First-principles data

According to r2SCAN meta-GGA, Sc$_{2}$Ba$_{3}$F$_{12}$ [No. 127] has an EFG tensor eigenvalue V$_{zz}$ for Sc of -2.03 ×10²¹ V/m², an EFG asymmetry parameter η at the Sc site of 0.41, an absolute value of the nuclear quadrupole coupling constant of scandium of 10.8 MHz and a highest nuclear quadrupole resonance frequency of scandium of 2.28 MHz.
At the r2SCAN+rVV10 level, TlCsBr$_{2}$ [No. 166] shows an atomic volume of 41 Å³ per atom.
According to r2SCAN+U, MoCd$_{2}$NaF$_{8}$ [No. 65] has an average electron effective mass of 0.57 m₀.
According to r2SCAN meta-GGA, Ti$_{4}$CO [No. 109] has a Re ε$_{r}$ at 633 nm wavelength of 4.6 and an imaginary permittivity ε″ at 633 nm of 20.